Formula  Space group  System  Method  Quadrupole coupling eQVzz/h of ¹¹⁵In [MHz]  Net spin on the atom (in its Voronoi cell) [electrons]
bixbyite In2O3  Ia-3  Co on In's site, charge 0, spin 2, on the In site with 6 O at a mean 2.18 Å, about S6 symmetry, nucleus: In with 6 O at 2.13 to 2.23 Å, 3.31 Å from the atom with the most spin, mean of 6 alike  DD-PBE0 on HSE06 geometries  115  0.001
ZnGaInO<sub>4</sub>  P2/m, #10  nearest-neighbor V<sub>Zn</sub>–V<sub>O</sub> pair, Ga and Zn ordered in rows, charge +1, spin 1/2, on the O site with 2 Ga and 2 Zn at a mean 1.99 Å, about C1 symmetry, nucleus: In with 6 O at 2.12 to 2.23 Å, 2.22 Å from the atom with the most spin  PBEsol on HSE06 geometries  174  -0.001